First-principles data

| formula | space group | case | theory | mean nearest-neighbor separation [Å] | mean Au-site bond distance (CN = 12) [Å] |
|---|---|---|---|---|---|
| TaNbAu2 | P4/mmm | on the lattice of TaNbPd2 | r2SCAN meta-GGA | 2.799 | 2.834 |